TiSiO4 [P63mc]
functional: DD-RSH-CAM
computed lowest direct bandgap: 8.985 eV